Computed values

## C1 Ge3 Si1 in Cm, #8
HSE06 results
DOS within ~0.4 eV of EF: 0.020 states/eV per atom

## Zr3In in I4/mmm, Na substituting for Zr (site 1 of 2), 1 in 27
HSE06 results
DOS within ~0.4 eV of EF: 0.731 states/eV per atom